| Compound | Space group | System | Functional | Remark | Result |
|---|---|---|---|---|---|
| Ge4Se3S | P-1 | interstitial Si, an ordered alloy | HSE06 | a charge may not be stable; a lower state may be missing; a further charge may be stable; this method missed its lab check | highest thermodynamically stable charge state 4 e |
| InAl3As4 | P-43m | interstitial Fe, an ordered alloy | HSE06 | a lower state may be missing; this method missed its lab check | highest thermodynamically stable charge state 2 e; q<sub>min</sub> (lowest stable charge state) 0.00 e |
| wurtzite BeO | P63mc | Cd on Be's site | HSE06 | - | highest thermodynamically stable charge state 1 e; q<sub>min</sub> (lowest stable charge state) -2 e |
| GaAl<sub>3</sub>P<sub>4</sub> | P-43m | cerium-for-gallium substitution (CeGa), alloy with an ordered atomic arrangement | r2SCAN with HSE06 band edges | not checked against measurements | highest thermodynamically stable charge state 1 e; q<sub>min</sub> (lowest stable charge state) 0.00 e |